PBEsol+D3 gives the (001) surface of GeO2 (Pa-3) (9.5 Å film) (remark: doubtful: it includes the strain energy of another functional's geometry) a surface energy of 1.5 J/m2. PBE+D3(BJ) predicts that rhombohedral Mg1 O2 Zn1 (11-20) (R-3m) (film 9.1 angstroms in thickness) (remark: doubtful: it includes the strain energy of another functional's geometry) has a surface energy of 2.1 J/m2. DFT (PBEsol) predicts that orthorhombic B2 Fe1 Ni1 (010) (Pmc21) (film 3.9 angstroms in thickness) has a surface energy of 2.9 J/m2. DFT (r2SCAN) gives orthorhombic B4 V3 (100) (Immm) (film 4.4 angstroms in thickness) (remark: doubtful: it includes the strain energy of another functional's geometry) a surface energy of 3.9 J/m2. DFT (PBE) predicts that gallium monoarsenide (110) (film 8.0 angstroms in thickness) (remark: doubtful: it includes the strain energy of another functional's geometry) has a surface energy of 0.6 J/m2. Experimentally, it has a surface energy of 0.73 J/m² (single crystal, (110) face, indentation bend fracture). DFT (PBEsol) gives tetragonal Ge2 Ru2 Th1 (100) (I4/mmm) (film 4.2 angstroms in thickness) a surface energy of 1.8 J/m2. DFT (r2SCAN) predicts that trigonal Al1 As1 Ga1 N1 (11-20) (P3m1) (film 5.4 angstroms in thickness) (remark: doubtful: it includes the strain energy of another functional's geometry) has a surface energy of 0.5 J/m2. r²SCAN+SOC predicts that monoclinic Mo1 W6 (110) (C2/m) (film 4.3 angstroms in thickness) (remark: doubtful: it includes the strain energy of another functional's geometry) has a surface energy of 3.6 J/m2. SCAN gives cubic Re1 S1 Te1 (001) (F-43m) (film 15.3 angstroms in thickness) (remark: doubtful: it includes the strain energy of another functional's geometry) a surface energy of 0.6 J/m2. DFT (PBE) predicts that cubic cadmium monoxide (110) (Fm-3m) (film 20.3 angstroms in thickness) has a surface energy of 1.2 J/m2. Experimentally, CdO (Fm-3m) has a mean surface energy of 0.5 J/m² (rough surface enthalpy from heat of dissolution of powder, heat of solution calorimetry). DFT (PBE) gives the (010) surface of Al2PAs (Cm) (17.9 Å film) a surface energy of 0.8 J/m2. PET-OMat-S (machine-learned potential) predicts that monoclinic Co1 Pd1 Si2 (001) (P21) (film 13.8 angstroms in thickness) has a surface energy of 1.1 J/m2.